First-principles data

orthorhombic LAH (Pban) | r²SCAN | relative mass loss Δm/m$_0$ on full H$_2$ removal: 10.62 %